GGA-PBEsol gives the (10-10) surface of NiWP2 (space group P63/mmc) (14.4 Å film) a workfunction of 5.07 eV. SG4 predicts that the (100) surface of Zr2PdSi2 (space group Immm) (3.8 Å film) has a workfunction of 3.68 eV.